BaPtAs (barium platinum arsenide) (space group No. 187)
functional: PBEsol
formation energy: -0.98 eV per atom

Ba<sub>2</sub>PCl (space group No. 166)
functional: LDA
formation energy: -1.77 eV per atom

HfNb3C4 (space group Cmmm)
functional: PBEsol
formation energy: -0.74 eV per atom

BaTaO<sub>3</sub> (barium tantalum oxide) (space group No. 221)
functional: r2SCAN
formation energy: -3.14 eV per atom

SrSnSb<sub>2</sub>O<sub>8</sub> (space group No. 12)
functional: SevenNet-l3i5 (machine-learned potential)
formation energy: -1.60 eV per atom

strontium oxyorthosilicate (Sr<sub>3</sub>SiO<sub>5</sub>) (space group No. 215)
functional: MACE-MPA-0+D3(BJ) (machine-learned potential)
formation energy: -3.16 eV per atom

CuNiP (copper nickel phosphide) (space group No. 129)
functional: HSE06
remark: doubtful: it includes the strain energy of another functional's geometry
formation energy: -0.26 eV per atom

YZn<sub>2</sub>Ge (yttrium zinc germanide) (space group No. 123)
functional: HSE06
formation energy: -0.45 eV per atom

ordered In<sub>0.6</sub>Al<sub>0.4</sub>P (space group No. 44)
functional: r2SCAN
formation energy: -0.52 eV per atom

GaPO4 (space group F-43m)
functional: optB86b-vdW
formation energy: -2.13 eV per atom
measured: GaPO4 (trigonal, P3121): formation enthalpy = -1413 kJ/mol, or -2.441 eV/atom

IrRhZnSi (space group F-43m)
functional: vdW-DF-C09
formation energy: -0.58 eV per atom

Ta2TiIr (space group Fm-3m)
functional: r2SCAN
formation energy: -0.38 eV per atom

ordered GeS<sub>0.25</sub>Se<sub>0.5</sub>Te<sub>0.25</sub> (space group No. 65)
functional: r2SCAN
formation energy: -0.09 eV per atom

TiZr3O8 (space group I-42m)
functional: PBEsol
formation energy: -3.40 eV per atom

Sn2Ge3 (space group R-3m)
functional: HSE06
remark: doubtful: it includes the strain energy of another functional's geometry
formation energy: 0.08 eV per atom

CsMg<sub>4</sub>P<sub>2</sub>As (space group No. 123)
functional: SG4
formation energy: -0.60 eV per atom